Calculated properties

At the evGW@r2SCAN level, ZnSnAsP [I2_12_12_1] (uniaxial strain ∥ [100]: +3.6%) shows a calculated min. direct gap of 1.002 eV.
At the DFT (r2SCAN) level, TiNbNi2Zn2 [P-3m1] shows an a of 4.256 Å, a unit-cell parameter c of 5.134 Å, a ρ_calc of 8.020 g cm⁻³ and a mean distance to the closest neighbouring atom of 2.494 Å.
According to HSEsol, Zr5CdPb3 [P63/mcm] (+1% biaxial strain in the (0001) plane) has a calculated band gap of 0.00 eV.
At the rSCAN level, SrTaH7 [P2_1/m] (at 3 GPa) shows a calculated band gap of 1.68 eV.
At the DFT (r2SCAN) level, HfNbGaC [P-6m2] shows a density of states within about 0.2 eV of the Fermi energy of 0.281 states/eV per atom, a G_Hill of 110.6 GPa, a VRH Young's modulus of 273.2 GPa, a C11 of 312.6 GPa, a C12 of 97.45 GPa and a C13 of 112.3 GPa.
At the SCAN level, Mg3La3Pt2Ag [P-62m] shows a calculated band gap of 0.00 eV.
According to MACE-MPA-0 (machine-learned potential), Hf3Ti3CoSeS [P-6] has a C44 of 69.37 GPa, a Poisson's ratio (Voigt–Reuss–Hill average) of 0.322, a polycrystalline longitudinal sound velocity of 4.736 km/s, a transverse elastic wave velocity in the polycrystal of 2.425 km/s and a Debye temperature ΘD from the average sound velocity of 317.7 K.
At the LC-ωPBE level, Ba2P2O7 [C2/m] shows a photon energy at which the absorption coefficient reaches 10 μm⁻¹ of 13.14 eV, a 589 nm reflectivity of 3.499 %, an index of refraction at 589 nm of 1.460, an Im(ñ) at 589 nm of 0.000, an index of refraction at 193 nm of 1.502 and an Im(ñ) at 193 nm of 0.000.
According to PBEsol+DMFT, V3Si5C8 [P3m1] (at the lattice parameters of Ta3Si5C8) has a maximum PM-phase persistent d-shell moment of 0.455 Bohr magnetons, a max. instantaneous d moment of 1.755 Bohr magnetons and a quasiparticle mass enhancement of 1.311.
At the PET-OMat-S (machine-learned potential) level, CoRuAs [F-43m] shows an E_form of 0.01 eV/atom.
According to LAK, RbKHgSb [P-3m1] has a density of states within about 0.2 eV of the Fermi energy of 0.577 states/eV per atom.
At the BEEF-vdW level, CoAgCu3 [R3m] (-3% equibiaxial strain in (0001)) shows a density of states within about 0.2 eV of the Fermi energy of 0.529 states/eV per atom, a spin polarization near the Fermi level of -44.16 %, a largest on-site spin moment of 1.698 Bohr magnetons, an energy relative to the unstrained structure of 22.51 meV atom⁻¹ and a mean in-plane stress σ∥ (positive = tensile) of -9.490 GPa.